At the HSE06 hybrid DFT level, ZrTiNi2InSb (Fdd2) shows an average distance from Zr to its 4 nearest neighbors of 2.627 Å.